Simulation summary

| compound | space group | system | method | remark | result |
|---|---|---|---|---|---|
| Be3HgS2Se2 | No. 42 | - | DFT (PBEsol) | - | static relative permittivity 10.4 |
| Sr3NiO4 | No. 167 | - | DFT (PBEsol) | - | mean atomic volume 15.1 Å³/atom |
| ordered Si0.5Ge0.5 | No. 164 | +0.75% biaxial strain in the (0001) plane | GFN1-xTB (tight binding) | - | mean atomic volume 23.3 Å³/atom |
| beryllium monosulfide | No. 164 | - | r2SCAN+rVV10 | - | mean atomic volume 15.8 Å³/atom |
| Nb3Al5 | No. 65 | - | hybrid DFT (HSE06) | doubtful: it includes the strain energy of another functional's geometry | enthalpy of formation -0.39 eV per atom |
| TiNi4Ga | F-43m | - | DFT (r2SCAN) | - | mean atomic volume 11.9 Å³/atom |
| La2PdZn2 | No. 12 | - | DFT (PBEsol) | - | density of states N(E) averaged over approximately EF ± 0.4 eV 0.697 states/eV per atom; highest phonon frequency at q = 0 for the cell used in the calculation 254.1 cm⁻¹ |
| Sr2Au | No. 139 | - | DFT (r2SCAN) | - | ρ0 × λ (∥ c) 16.76 10⁻¹⁶ Ω m² |
| Ga3N2As | No. 156 | +1% biaxial strain in the (10-10) plane | PET-MAD-S 1.6 (machine-learned potential) | - | mean atomic volume 14.8 Å³/atom |
| TiRuIrSn | I-4m2 | - | PET-OMAD-S (machine-learned potential) | - | Hill shear modulus 103.3 GPa; modulus of elasticity (Hill average) 267.4 GPa; elastic stiffness constant C11 327.4 GPa; elastic stiffness constant C12 159.1 GPa; elastic stiffness constant C13 163.3 GPa; elastic stiffness constant C33 322.7 GPa |
| Co6In2CN | No. 225 | - | AM05 | - | mean atomic volume 10.8 Å³/atom |
| chalcopyrite AuInTe2 | - | - | DFT-LDA | - | enthalpy of formation -0.18 eV per atom |